Calculated properties

Formula & Symmetry & System & Method & Remark & Formation energy per atom relative to the parent bulk crystal at 0 K [eV/atom] & (E − E$_{bulk}$)/A at 0 K (A the nominal surface area) [J/m²] \\
\hline
NbSi$_{2}$ (niobium disilicide) & P6$_{2}$22, no. 180 & isolated [0001] wire in vacuum, 0.65 nm in diameter,, 15 atoms per repeat, as Nb5Si10 & RPBE on rescaled r2SCAN geometries & not checked against measurements; partly reconstructed from the ideal cut & 0.971 & 1.70 \\
NiSi$_{2}$ (nickel disilicide) & Fm-3m, no. 225 & isolated 1.24 nm thick (111) slab, 12 atomic layers, both faces Si-terminated and cut 0.78 Å above the next Ni layer & RPBE on rescaled r2SCAN geometries & not checked against measurements & 0.120 & 0.88 \\
W (tungsten) & Im-3m, no. 229 & isolated 1.11 nm thick (100) slab, 7 atomic layers & PBEsol on rescaled r2SCAN geometries & not checked against measurements; the relaxation wasn't fully converged & 0.773 & 4.35 \\
RuSi (ruthenium monosilicide) & Pm-3m, no. 221 & isolated 1.24 nm thick (110) slab, 6 atomic layers & PBEsol on rescaled r2SCAN geometries & not checked against measurements & 0.238 & 1.91 \\
CuAl2 & I4/mcm & free-standing 1.35 nm diameter [001] nanowire, 48 atoms per repeat, as Al32Cu16 & r2SCAN & not checked against measurements; partly reconstructed from the ideal cut & 0.359 & 1.35 \\
Ag (silver) & Fm-3m, no. 225 & isolated 1.23 nm thick (100) slab, 6 atomic layers & PBEsol on rescaled r2SCAN geometries & not checked against measurements & 0.188 & 1.10 \\
Ru (ruthenium) & P6$_{3}$/mmc, no. 194 & isolated 1.07 nm thick (0001) slab, 5 atomic layers & r2SCAN & not checked against measurements & 0.452 & 2.85 \\
Mo & Im-3m & free-standing 0.91 nm thick (111) film, 10 atomic layers & RPBE on rescaled r2SCAN geometries & not checked against measurements & 0.618 & 2.84 \\
WC & P-6m2 & free-standing 0.46 nm diameter [10-10] nanowire, 8 atoms per repeat, as W4C4 & RPBE on rescaled r2SCAN geometries & not checked against measurements; partly reconstructed from the ideal cut & 1.889 & 3.28 \\
Cu (copper) & Fm-3m, no. 225 & isolated 0.51 nm thick (110) slab, 4 atomic layers & r2SCAN & not checked against measurements & 0.512 & 1.82 \\
PtAl & P2$_{1}$3, no. 198 & isolated 0.49 nm thick (100) slab, 4 atomic layers, both faces Al/Pt-terminated and cut 0.92 Å above the next Al/Pt layer & PBEsol on rescaled r2SCAN geometries & not checked against measurements & 0.606 & 1.64 \\
MoP (molybdenum phosphide) & P-6m2, no. 187 & isolated 0.49 nm thick (11-20) slab, 3 atomic layers & PBEsol on rescaled r2SCAN geometries & not checked against measurements & 0.940 & 2.57 \\